{"compound": "monoclinic Rb2Li2ThO4", "space_group": "C2/m", "method": "hybrid DFT (HSE06)", "average nearest-neighbor distance around Li (CN = 4) [Å]": 2.006}
{"compound": "NaLiCa2AsP", "space_group": "Pmm2", "system": "1 + 1 superlattice", "method": "DFT (r2SCAN)", "average nearest-neighbor distance around Li (CN = 4) [Å]": 2.874}